Computed values

Zr2CoGe (P21/m) / AM05 (remark: doubtful: it includes the strain energy of another functional's geometry) / formation energy: -0.65 eV atom⁻¹
LaYTa2O8 (C2) / DFT (LDA) (remark: doubtful: it includes the strain energy of another functional's geometry) / formation energy: -3.63 eV atom⁻¹
NaLi2P (Fm-3m) / mBEEF / formation energy: -0.68 eV atom⁻¹
1T-SnSe2 (P-3m1) / RPA@r2SCAN / formation energy: -0.43 eV atom⁻¹; vs lab value: formation enthalpy = -125 kJ/mol (298 K)
ordered Hf0.5Ti0.5Te3 (Pm) / rVV10 / formation energy: -0.50 eV atom⁻¹
MgTiRu2 (P4/mmm) / rSCAN (remark: doubtful: it includes the strain energy of another functional's geometry) / formation energy: -0.36 eV atom⁻¹
CaPdO3 (P6_322) / DFT (r2SCAN) / formation energy: -1.64 eV atom⁻¹
Ge2Te5 (C2/m) / DFT (r2SCAN) / formation energy: 0.02 eV atom⁻¹